Calculated properties

CrVF5 (C2/c) | r²SCAN+U+rVV10 | maximum spin polarization of the current over all directions: 0.0 % | largest altermagnetic band splitting: 0.00 eV | mean altermagnetic spin-splitting energy ⟨ΔE⟩: 0.000 eV | E(lowest non-altermagnetic order) − E(lowest altermagnetic order): -8.2 meV per magnetic atom